Task: estimate the r²SCAN with semicore states result for an O atom (bonded to 1 In and 2 Zn at 1.87 to 2.03 Å) in amorphous InGaZnO4 generated with a cooling rate of 270 K/ps (melt-quench model no. 3, without defects) (remark: such values missed their lab check; a learned potential made the glass; the sign means little, as η is near 1).
Answer: electric quadrupole coupling constant C_Q of the O-17 nucleus 4.22 MHz